Crystal & Space group & Case & Theory & Remark & CBM effective mass [m0] \\
\hline
monoclinic C₇H₅IO₂ & P2₁ & pressure: 4.5 GPa & r2SCAN+D3(BJ) & doubtful & 1.81 \\
tetragonal AgAlKS₄Tl & I-4 & - & LMBJ & - & 0.58 \\
C52H46O4 & P-1 & - & rVV10 & doubtful: the cell isn't fully relaxed & 8.68 \\
trigonal In₂N₃Sc & P3m1 & - & rSCAN & - & 0.17 \\
monoclinic Br₄PbTl₂ & C2/m & -2.4% axial strain in the [100] direction & DFT (PBEsol) & - & 0.25 \\
orthorhombic BTe & Fmm2 & - & TASK & doubtful & 0.37 \\
monoclinic In₂SSe & Cm & - & r2SCAN+D3(BJ) & - & 0.29 \\
Rb2TiWN4 & I-4 & +1% biaxial strain in the (001) plane & LAK & - & 0.58 \\